1. slab model of the orthorhombic Pca21 HfO$_{2}$ (001) surface (free-standing, 12 cation layers), polarized along c, with OH⁻ and H⁺ bound to the positive and negative surfaces respectively, each at a coverage of 1 per 26 Å²: LDA on r2SCAN+rVV10 geometries (remark: not checked against measurements; sensitive to the arrangement of H) vacuum level at the polarization's positive face minus that at its negative face 0.54 eV